First-principles data

With LDA, we obtain for Cd incorporated on the Ga sublattice (Cd_Ga) in ordered Ga₀.₄Al₀.₆N in No. 44 (on 1 of 10 sublattice sites) (remark: doubtful: it includes the strain energy of another functional's geometry) a substitutional energy of 4.20 eV.
With HSE06, we obtain for Ca₂MnBiO₆ in No. 12 (remark: not the ground state) an electronic density of states near the Fermi level (within about 0.2 eV) of 0.109 states/eV per atom, a spin polarization near the Fermi level of 9.22 % and a largest single-site spin moment (m_max) of 2.976 Bohr magnetons.
Calculations on Na₂PbMnBr₆ in No. 146 with r2SCAN yield a largest single-site spin moment (m_max) of 4.611 Bohr magnetons.
Calculations on a neutral Ta vacancy (Vac_Ta) (16-fold site) in Ta₁₂V in No. 166 (cell size N_atoms = 52) with HISS yield an electronic density of states near the Fermi level (within about 0.4 eV) of 0.687 states/eV per atom.
Calculations on a neutral S-on-Pt antisite defect (S_Pt) (next to 4 Se and 2 Te) in Pt₄SSe₅Te₂ in No. 6 (24-atom simulation cell, with respect to the elemental phases) with r2SCAN+rVV10 (remark: doubtful: it includes the strain energy of another functional's geometry) yield a defect formation energy of 2.15 eV.
Calculations on Ag substituting for Ir in La2Ir2Ni in C2/m (1 in 12) with HISS yield an electronic density of states near the Fermi level (within about 0.4 eV) of 0.432 states/eV per atom.
Calculations on Zr₂Hf₄SeS in No. 38 with HSE06 yield a formation enthalpy of -0.76 eV per atom.
With LDA, we obtain for Pt incorporated on the Pd sublattice (Pt_Pd) (10-fold site) in Ti₃Co₂Pd₂As₄ in No. 6 (on 1 of 6 sublattice sites) (remark: doubtful: it includes the strain energy of another functional's geometry) a substitutional energy of 0.14 eV.
With r2SCAN, we obtain for a neutral Ni-on-Cu antisite defect (Ni_Cu) (next to 8 Al, 3 Cu and 3 Ni) in CoNi₂Cu₃Al₆ in No. 65 (cell size N_atoms = 24) a mean radial shift ⟨Δr⟩ of the defect's first neighbours (negative if inward) of -0.018 Å and a maximum displacement of a host atom from its unrelaxed position of 0.041 Å.
Calculations on TiNb₅Mo₆ in No. 71 with PET-MAD-S 1.6 (machine-learned potential) (remark: without LO-TO splitting) yield a highest-frequency Γ mode without LO–TO splitting of 239 cm-1.
Calculations on Fe₅Co₃ in No. 229 with PET-OMat-S (machine-learned potential) yield a formation enthalpy of -0.06 eV per atom.
Calculations on MgCuAgTiS4 in I-4 with AM05 yield an average volume per atom of 20.6 A^3/atom.
Calculations on the (11-20) surface of Ta2W3Mo4 in P-3m1 (8.9 Å film) with r2SCAN+SOC yield a vacuum work function of 4.64 eV.
Calculations on a neutral native F interstitial (Fᵢ) in SrGeF₆ in No. 148 (cell size N_atoms = 32) with HSE06 yield a theoretical widest band gap in the vicinity of the Fermi level of 4.819 eV, a theoretical electronic gap between occupied and empty levels of 3.637 eV, a net spin magnetisation per cell of 1 Bohr magnetons and a largest single-site spin moment (m_max) of 0.733 Bohr magnetons.
With LDA, we obtain for Br substituting for S in tolovkite (IrSbS) in P213 (1 in 8) a theoretical electronic gap between occupied and empty levels of 0.000 eV.
Calculations on SrCaMgP₂ in No. 36 with TASK yield a hole conductivity effective mass (directional harmonic mean) of 0.639 m₀.
Calculations on V₂MnRu₃ in No. 123 with MACE-MPA-0 (machine-learned potential) (remark: not the ground state; without LO-TO splitting) yield a highest-frequency Γ mode without LO–TO splitting of 258 cm-1.
With DD-r2SCANH, we obtain for a neutral Li-on-Ag antisite (site 1 of 2) in LiAg3I4 in I-42m (32-atom cell) a theoretical widest band gap in the vicinity of the Fermi level of 4.092 eV and a theoretical electronic gap between occupied and empty levels of 4.092 eV.
With r2SCAN, we obtain for a (100)-oriented film of V₂MoAu (~9 Å thick, indexed on the ordered crystal's axes, outermost Au replaced by Pt) (remark: doubtful) a vacuum work function of 4.01 eV.
Calculations on Cd₄Zn₆Te₃SSe₆ in No. 6 with HSE06 yield a theoretical band gap of 0.72 eV.
With r2SCAN, we obtain for the (010) surface of Ba2Ir2BGe2 in C2/m (4.3 Å film) (remark: doubtful) an electronic density of states near the Fermi level (within about 0.2 eV) of 0.301 states/eV per atom.
Calculations on a (001)-oriented film of CoNi (approximately 8 Å in thickness, {10-11}-oriented with respect to the parent hexagonal axes) with OFR2 yield a vacuum work function of 4.89 eV.
With r2SCAN+rVV10, we obtain for Se incorporated on the As sublattice (Se_As) in a sheet of AsP₃ (on 1 of 12 sublattice sites) (remark: doubtful) a VBM depth below vacuum of 5.50 eV.
Calculations on Sr incorporated on the Y sublattice (Sr_Y) (12-fold site) in Y₄CuIn in No. 11 (on 1 of 16 sublattice sites) with mBEEF (remark: doubtful: it includes the strain energy of another functional's geometry) yield a substitutional energy of 0.53 eV.
Calculations on TiCoSi in No. 189 with PBEsol (remark: doubtful: the average over energy may be far from the value at the Fermi level itself, and can even change the other way) yield an electronic density of states near the Fermi level (within about 0.4 eV) of 0.714 states/eV per atom.
With TASK, we obtain for Co2NiPd in Pmm2 a net spin moment of 1.26 μB per atom.
With r2SCAN+D4, we obtain for the (100) surface of CdZn2S3 in Imm2 (3.9 Å film) a theoretical band gap of 2.94 eV.
Calculations on Ir₅Rh₄Co in No. 123 with PBEsol+DMFT yield a largest lasting magnetic moment of any d shell in the paramagnetic regime of 0.644 Bohr magnetons and a max. instantaneous d moment of 1.617 Bohr magnetons.
With LDA, we obtain for a sheet of Ga3SeS2 in Cm (1 layer) (remark: doubtful: it includes the strain energy of another functional's geometry) a formation enthalpy of -0.65 eV per atom.
With r2SCAN, we obtain for a (010)-oriented surface of O′3-type Na₃SbCo₂O₆ (t_film = 4.5 Å) (remark: doubtful: the run may have ended in a false, metastable or unconverged electronic or spin state) an average nearest-neighbour interatomic distance of 2.064 Å and a film thickness measured between the outermost atomic centers of 3.459 Å.
With PBEsol, we obtain for B incorporated on the Se sublattice (B_Se) in Ti₅Se₄ in No. 87 (on 1 of 12 sublattice sites) an electronic density of states near the Fermi level (within about 0.4 eV) of 0.804 states/eV per atom.
Calculations on a neutral Ta vacancy (V_Ta) in BaCaTa₂O₆ in No. 123 (40-atom simulation cell, with respect to the elemental phases) with rev-vdW-DF2 (remark: doubtful: it includes the strain energy of another functional's geometry) yield a defect formation energy of -0.04 eV.